First-principles data

Compound & Symmetry & System & Functional & Remark & Result \\
\hline
GaSb & - & point defect Si_Sb, charge -1 & HSE06 & - & onsite force constant Φii of the silicon atom along any direction 11.3 eV/Å² \\
Li atom at an interstitial site inside a suspended 2H-MoSe2 monolayer & - & - & dielectric-dependent range-separated hybrid r2SCAN & the same atoms are lower as another defect; such values missed their lab check & (0/-) thermodynamic transition level above the valence band edge 1.81 eV; (0/-) thermodynamic transition level below the conduction band edge 0.62 eV; (0/-1) transition level referenced to vacuum -4.17 eV \\
alpha-quartz SiO2 & - & H_i-B_Si associate, net spin 1 μB at charge -1 and 0 μB at charge -2 & r2SCAN & one charge is never the lowest (negative U); it has rearranged away from the named sites; the pair isn't bound at some charges; one vibration describes it poorly; such values missed their lab check & S (q = -1, from the q = -2 geometry) 64; energy of the effective phonon mode at charge -1, 1D configuration coordinate for the -1/-2 transition 34 meV; S (q = -2, from the q = -1 geometry) 38; energy of the effective phonon mode at charge -2, 1D configuration coordinate for the -1/-2 transition 67 meV; photoluminescence linewidth at 0 K for recombination of a valence-band hole with the defect in charge state -2 0.67 eV \\
Ge (Fd-3m) with Bi on 3.12% of the Ge sites (1.4×10²¹ cm⁻³) & - & periodic array of neutral dopants, at the undoped r2SCAN lattice, no spin-orbit coupling, conduction band edge taken at L & r2SCAN & the same calculation in HSE06 missed its lab check; the sampled k-points may miss some valleys & m*_opt (electrons) 0.201 m₀; intraband plasma frequency 3.06 eV \\
gaseous Mo(EtCp)(CO)⁻ & - & triplet, anion of: carbonyl(ethylcyclopentadienyl)molybdenum & ωB97X-D3(BJ) & a ground state's spin is unsure & charge on the Mo atom from Hirshfeld population analysis (HPA) 0.12 e; Hirshfeld charge of the ethylcyclopentadienyl group -0.58 e; carbonyl ligand Hirshfeld charge q(CO) -0.53 e; Hirshfeld spin on Mo 1.54; Hirshfeld spin population on the ethylcyclopentadienyl ligand 0.25; integrated spin density on the CO ligand (Hirshfeld partitioning) 0.22 \\
the gas-phase dissociation TeMe → Te + CH3 & - & - & r2SCAN-D4//ωB97X-D3(BJ) & not checked against measurements & BDE(0 K) 2.14 eV \\
a-In–Ga–Zn–O with cation ratio In:Ga:Zn = 1:3:2 & - & Ga atom (bonded to 4 O; 3.43 Å from the defect) at an O vacancy (charge +2; the missing O was bonded to 1 In, 1 Ga and 1 Zn; nearest metals Zn at 2.4 Å, In at 2.9 Å, Ga at 3.2 Å, Ga at 3.3 Å and Ga at 3.4 Å) & r2SCAN & not checked against measurements; a learned potential made the glass; without the cell's charged background, about 0.2 eV higher per unit of positive charge; with the core hole its sign may differ & initial-state Ga 1s core-level shift (CLS) from the mean Ga binding energy in the defect-free film 0.24 eV; initial-state chemical shift of the Ga 1s XPS binding energy from the same atom's defect-free value 0.18 eV \\
4H-SiC & P63mc & H_i-Cl_C associate, 4H polytype, charge +1, spin 1/2, on the quasi-cubic site of C, about C1 symmetry, nucleus: Si with 4 C at 1.87 to 1.90 Å, 3.31 Å from the atom with the most spin & DD-PBE0 on HSE06 geometries & the isotropic part lacks core polarization & A_iso(²⁹Si) -62.4 MHz; anisotropic ²⁹Si hyperfine constant b (A∥ = a + 2b) -2.50 MHz \\
gaseous SeO2Br2 & - & name: dibromodioxoselenium & ωB97M-V//ωB97X-D3(BJ) & - & anion energy change on optimisation from the neutral molecule's geometry -1.23 eV \\
Al(CH2CHCH2)Cl(a) → Al(CH2CHCH2)(a) + Cl(a) on IrAl(110)-Al/Ir & - & - & r2SCAN+rVV10//rev-vdW-DF2 & this method puts whole depositions too far uphill & reaction energy with each species adsorbed separately 0.80 eV \\
gaseous VOF2 & - & name: difluorooxovanadium & PBE0-D3(BJ)//ωB97X-D3(BJ) & not checked against measurements & ionization energy without geometry relaxation 10.84 eV; adiabatic ionization energy (AIE) 10.40 eV; vertical electron affinity 1.80 eV; EA_ad 2.22 eV; vertical detachment energy (VDE) of the anion 2.73 eV \\
the Si adatom on Si-terminated C49 HfSi2(021) & - & ideal cut & PBEsol & the same calculation in r2SCAN missed its lab check on pure metals' adatoms; another, rearranged cut of this plane is lower; this ideal face wouldn't be stable in equilibrium & activation energy for migration along [100] 0.19 eV; migration energy in the [100] direction referenced to the lowest metastable state on the path 0.09 eV \\
CHCHCHCHC(C)O(a) → CCHCHCHC(C)O(a) + H(a) on the Ir(211) facet & - & - & harmonic transition-state theory on rev-vdW-DF2 & this method missed its lab check on barriers & log10 of the forward rate coefficient in s⁻¹ at 200 °C 5.6; log10 of the forward rate coefficient in s⁻¹ at 300 °C 6.8; log10 of the forward rate coefficient in s⁻¹ at 400 °C 7.7; log10 of the reverse reaction rate per site in s⁻¹ at unit coverages and 300 °C 5.0 \\
the gas-phase dissociative electron attachment e⁻ + ClNO → NO⁻ + Cl & - & - & PBE0-D3(BJ)//ωB97X-D3(BJ) & not checked against measurements & thermochemical threshold at 0 K 1.47 eV \\
bare α-Al2O3(0001) & - & ordered monolayer of the sulfonic acid C10H5F17O3S (R-SO3H → RSO3* + H*, R = 1H,1H,2H,2H-perfluorodecyl, H* on a surface anion) & r2SCAN+rVV10 on rev-vdW-DF2 geometries & not checked against measurements; a small difference, which magnifies errors; at one density or more, a surface atom has sunk, which raises the work function, and another form may be as low & reaction energy per additional molecule as coverage goes from 2.04 to 2.56 nm⁻² (negative if favourable) -2.9 eV \\
Si & - & O_i-N_Si associate, in its lowest form at each charge & HSE06 & - & relaxation volume (charge state -1, electron reservoir at the VBM) -10.2 Å^3; Ω_rel for q = -1 with EF at the conduction-band minimum -7.3 Å^3; minimum dE_f/dε over defect orientations for biaxial tensile strain in the (001) plane, q = -1, EF at the VBM 72 meV/%; max. slope of formation energy vs. (001) biaxial tensile strain across orientational variants of the defect, q = -1, EF = VBM 89 meV/%; dE_f/dε for uniaxial stress ∥ [110] (ε > 0 in tension, q = -1, EF = E_VBM, min. over orientations) -94 meV/%; max ∂E_form/∂ε for [110] uniaxial stress, tension positive, maximum taken over orientations, charge state q = -1, εF = VBM 163 meV/% \\
one Ru atom on free-standing monolayer 1T-PtSe2 with two Se vacancies, one in each face and as close as they can be & - & - & HSE06+rVV10 on r2SCAN+rVV10 geometries & the same calculation in r2SCAN+rVV10 missed its lab check; a lower state that displaces an atom of the sheet isn't counted & binding energy at the global-minimum site with respect to the free atom, positive if bound 4.90 eV; energy change from an adatom on the pristine sheet to the most stable site -2.36 eV \\
amorphous Ga2O3 & - & O atom (bonded to 3 Ga; 2.71 Å from the defect) at an O vacancy holding two H (charge 0; as two H on metals; the missing O was bonded to 3 Ga; nearest metals Ga at 1.6 Å, Ga at 1.8 Å, Ga at 2.7 Å, Ga at 2.8 Å and Ga at 3.4 Å) & LAK on r2SCAN geometries & such values missed their lab check; a learned potential made the glass & nuclear quadrupole coupling constant C_Q of ¹⁷O 4.76 MHz \\
AlBr3(a) → AlBr2(a) + Br(a) on Al3Sc(111)-Al/Sc & - & - & harmonic transition-state theory on optB88-vdW//rev-vdW-DF2 & the same calculation in rev-vdW-DF2 missed its lab check on barriers & log10 of the forward rate coefficient in s⁻¹ at 200 °C 11.6; log10 of the forward rate coefficient in s⁻¹ at 300 °C 11.7; log10 of the forward rate coefficient in s⁻¹ at 400 °C 11.9; log10 of the reverse reaction rate per site in s⁻¹ at unit coverages and 300 °C 10.0; log10 of the fraction of gas-phase collisions with the surface that lead to reaction at 300 °C 0.0 \\
clean Ru(0001) surface & - & tetrakis(dimethylamido)hafnium adsorbed on a full inhibitor layer of butanoic acid (bound by nPrCOOH → C4H7O2* + ½ H2; 6.3 per nm²), less one molecule per cell,, 1.57 nm² cell & rev-vdW-DF2//r2SCAN+rVV10 & not checked against measurements & energy change on adsorption of the intact molecule (negative if bound) -0.49 eV \\
•C≡Si_3 centre near the polar-face 4H-SiC/SiO2 interface & - & 0.8 Å into the 4H-SiC from interface 2, the C face, (000-1), of 4H-SiC against SiO2, total charge 0, reaction: C• + HF → C-F + H & HSE06 & one path at one site in one model; not checked against measurements & ΔEIS vs. DB⁰ + HF(g) 0.27 eV; energy of the transition state with respect to the neutral dangling bond plus free HF 3.13 eV; EFS − E(DB⁰) − E(HF, gas) 2.21 eV; reaction energy for infinitely separated reactants and products 2.13 eV \\
Ge-terminated Si(001)-(2×1), clean apart from the reaction site, with Ge as the top atomic layer & - & reaction SiH2Cl* → SiHCl* + H* (decomposition of an adsorbed fragment; the group's H moves to a surface Ge atom that is three or more bonds from its site, and its Si atom bonds to a surface Ge atom that is three or more bonds from its site) at the two atoms of one dimer (Ge-SiH2Cl and Ge-Cl), 2.36 nm² cell & r2SCAN+rVV10 & this method missed its lab check on barriers; a lower path may exist; a state with two lone dangling bonds may have a lower, spin-polarized form; other bonds change too & energy barrier of the reverse step 0.95 eV \\
W(OH)Cl4 + H → WCl4 + H2O reaction with all species adsorbed on W(110) & - & - & harmonic transition-state theory on r2SCAN+rVV10//rev-vdW-DF2 & the same calculation in rev-vdW-DF2 missed its lab check on barriers; only an estimate, as no saddle converged & lg(kf/s⁻¹) at 200 °C, site-normalised, unit coverages -0.7; lg(kf/s⁻¹) at 300 °C, site-normalised, unit coverages 2.0; lg(kf/s⁻¹) at 400 °C, site-normalised, unit coverages 3.9; log10 of the reverse reaction rate per site in s⁻¹ at unit coverages and 300 °C 9.0 \\
gas-phase reaction ZrCl3(NEt2) → ZrCl3(NHEt) + C2H4 & - & - & CCSD(T)//PBE0-D3(BJ) & not checked against measurements & enthalpy of activation at 298 K (one step) 304.4 kJ/mol \\
gas-phase dissociation WCp(CO)2(NO)⁻ → WCp(CO)2⁻ + NO & - & - & ωB97M-V//ωB97X-D3(BJ) & not checked against measurements; a ground state's spin is unsure & dissociation energy (T = 0 K) 3.02 eV \\
the gas-phase dissociative ionization e⁻ + MoOCl(OiPr) → MoO(OiPr)⁺ + Cl + 2 e⁻ & - & - & r2SCAN-D4//ωB97X-D3(BJ) & not checked against measurements & thermochemical threshold at 0 K 11.93 eV \\
dissociation of SiHN(C(CH3)(NCH(CH3)2))(CH(CH3)2)* into SiN(C(CH3)(NCH(CH3)2))(CH(CH3)2)* and H* on Co/Si-terminated CoSi(100) & - & - & RPBE//rev-vdW-DF2 & - & activation barrier relative to the adsorbed reactant 0.04 eV \\
a-In–Ga–Zn–O with cation ratio In:Ga:Zn = 1:3:6 & - & Ga atom (bonded to 4 O; 3.88 Å from the defect) at an O vacancy (charge +2; the missing O was bonded to 1 In and 3 Zn; nearest metals Zn at 2.2 Å, In at 2.4 Å, Zn at 2.8 Å, Ga at 3.0 Å and Zn at 3.0 Å) & r2SCAN & such values missed their lab check; a learned potential made the glass & NQCC C_Q for Ga-71 -9.4 MHz; EFG tensor asymmetry 0.65 \\
Ag_6 supported on single-layer h-BN & - & lowest form found, unreacted with the surface & r2SCAN+rVV10 & this method missed its lab check & Eb/n relative to isolated adatoms (positive = attractive) 1.47 eV; excess energy per atom relative to the bulk metal 1.41 eV; mean adsorption energy per atom relative to free atoms (positive = exothermic) 1.76 eV; energy cost of dividing into two surface-bound clusters with 4 and 2 atoms 2.26 eV; energy cost of dividing into two surface-bound clusters with 3 and 3 atoms 3.22 eV \\
B-Ta2O5 & - & point defect Ti_i, with the pure elements as reservoirs & HSE06 & a lower state may be missing; a hybrid suits this metal reservoir poorly; not checked against measurements & formation energy (EF = Eg/2) -6.42 eV; equilibrium charge state for a mid-gap Fermi level 4 e; E_f(q = +4, EF = E_VBM) -15.94 eV; E_f(q = +3, EF = E_VBM) -12.56 eV; E_f(q = +2, EF = E_VBM) -8.58 eV; E_f(q = +1, EF = E_VBM) -4.36 eV \\
As + Pd system (two neutral atoms in free space) & - & lowest electronic state found, head-on collision, by centre-of-mass energy & scalar-relativistic PBE0 & not checked against measurements & r_min(E = 1 eV) 1.804 Å; r_min(E = 3 eV) 1.715 Å; r_min(E = 10 eV) 1.552 Å; r_min(E = 30 eV) 1.351 Å; r_min(E = 100 eV) 1.108 Å; r_min(E = 300 eV) 0.879 Å \\
Rh(acac)2* → Rh(acac)* + acac* on Rh(111) & - & acac: acetylacetonate & rev-vdW-DF2 & this method puts whole depositions too far uphill & reaction energy with each species adsorbed separately 0.80 eV \\